First-principles data

Calculations on an In atom (bonded to 4 O; 3.75 Å from the defect) at interstitial H (charge -1; as H on metal; nearest metals Zn at 1.6 Å, Zn at 1.7 Å, Ga at 2.7 Å, Zn at 3.1 Å and In at 3.1 Å) in a-InGaZnO4 at a low density of 5.24 g/cm³ with HSE06 on r²SCAN geometries (remark: such values missed their lab check, which had only other elements; a learned potential made the glass; usually not the lowest form at this charge) yield a ¹¹⁵In quadrupolar coupling constant C_Q of 269 MHz. Calculations on Pt on Mo's site in Mo3Si (Pm-3n) with RPBE (remark: not checked against measurements) yield a formation energy above that of the most favorable Pt site, at the Mo-rich extreme where the formation energy of a native defect falls to zero of 2.66 eV, a formation energy above that of the most favorable Pt site, at the Si-rich extreme where the formation energy of a native defect falls to zero of 0.00 eV and a defect formation energy relative to the lowest-energy Pt site, with chemical potentials halfway between their extremes of 0.93 eV. Calculations on the gas-phase dissociative ionization e⁻ + GaMe2(OiPr) → GaMe2 + OiPr⁺ (rearranged) + 2 e⁻ with PBE0-D3(BJ)//ωB97X-D3(BJ) (remark: not checked against measurements) yield a thermochemical reaction threshold ΔE(0 K) of 9.59 eV. With CCSD(T)//ωB97X-D3(BJ), we obtain for the gas-phase dissociative electron attachment e⁻ + BCl2(NSi2H6) → BCl2⁻ + NSi2H6 (remark: not checked against measurements) a thermochemical reaction threshold ΔE(0 K) of 4.45 eV. Calculations on a (111)-oriented surface of NiSi (nickel silicide) (Pnma) (outer planes as cut: Ni/Si/Si/Ni at depths of 0.0/0.1/0.2/0.3 Å, axes: 5.2 × 3.4 × 5.6 Å) with RPBE//rev-vdW-DF2 (remark: not checked against measurements) yield a surface energy of 1.67 J/m². Calculations on In-doped rocksalt Al0.67Sc0.33N with 2.08% of the cation sites substituted (stress-free, one quasi-random Al31Sc16InN48 cell) with HSE06 on r²SCAN+rVV10 geometries (remark: not checked against measurements) yield a valence-band maximum relative to that of the wurtzite phase, aligned at the anions of 1.11 eV and a CBO with respect to the wurtzite phase (anion-aligned, positive if higher than in wurtzite) of -0.92 eV. With RPBE ΔSCF on r²SCAN+rVV10 geometries, we obtain for an O atom (in C5CrO5; bonded to C, and to Ru of the surface; one of 2 alike) of reacted Cr(CO)6 (split into C5CrO5 (on Ru) and CO (on Ru)) on (2×2)-O/Ru(0001) (0.25 ML, hcp hollow) (coverage 0.99 per nm²) (remark: not checked against measurements; other products may be lower) an O 1s binding energy plus the adsorbate-free surface's work function minus the 1s binding energy of O bonded to C in gaseous Cr(CO)6 of -3.39 eV. With r²SCAN, we obtain for CoSi2 (cobalt silicide) (Fm-3m) (fluorite-type structure, in tension along [210], other stresses relaxed) (remark: past the first instability in r2SCAN) an interatomic distance for the most elongated Si–Si neighbor pair under 12.5% tensile strain of 3.020 Å, an interatomic distance for the most elongated Si–Si neighbor pair under 15% tensile strain of 3.093 Å, an interatomic distance for the most elongated Si–Si neighbor pair under 17.5% tensile strain of 3.168 Å, an interatomic distance for the most elongated Si–Si neighbor pair under 20% tensile strain of 3.235 Å, an interatomic distance for the most elongated Si–Si neighbor pair under 22.5% tensile strain of 3.300 Å and an interatomic distance for the most elongated Si–Si neighbor pair under 25% tensile strain of 3.365 Å. With r²SCAN+rVV10, we obtain for a short-circuited metal-ferroelectric-metal stack of orthorhombic Pca2_1 Hf0.5Zr0.5O2(001) with VO2-terminated SrVO3(001) on both sides (8 cation planes thick, ordered alloy, cubic perovskite SrVO3 strained to fit the film, abrupt single-domain model, polarization counted from cubic fluorite, at the interface that the polarization points away from) (remark: not checked against measurements; the electrode is strained by up to 6.8%; an electrode reconstructed) a Hf(film)–V(electrode) contacts per unit interface area of 11.4 per nm², a minimum distance between Hf in the film and V in the electrode of 3.26 Å and an average Hf(film)–V(electrode) contact distance of 3.56 Å. Calculations on In_B in Al7BN8 (Cm) (an ordered alloy) with DD-RSH-CAM (remark: the carriers may be the host's own; a charge may not be stable) yield a lower end of the stable charge-state range of -2 e. Calculations on O vacancy with added N near the amorphous HfO2/amorphous InGaZn4O7 interface (0.9 Å into the amorphous InGaZn4O7 from interface 2) with r²SCAN (remark: one site in one model; shallow levels aren't counted; includes a wider rearrangement of the stack) yield an equilibrium charge state for E_F = E_VBM of a-InGaZn4O7 of 4 e and a stable charge state at the CBM of amorphous InGaZn4O7 of -1 e. With rev-vdW-DF2, we obtain for the band of the bend of OH bonded to Si (the higher in wavenumber of 2 such; one mode per cell) at the reacting site after the step O-SiHCl2* + H2O → O-SiHCl(OH)* + HCl (earlier: SiHCl3 binds at O-H and loses Cl as HCl) on amorphous SiO2 with a surface OH density of 4.1 nm⁻² (1.5 nm² cell) (remark: not checked against measurements; one small patch, and a learned potential made the glass; the product may have lower forms) an infrared intensity per cell for polarization perpendicular to the surface of 35 km/mol.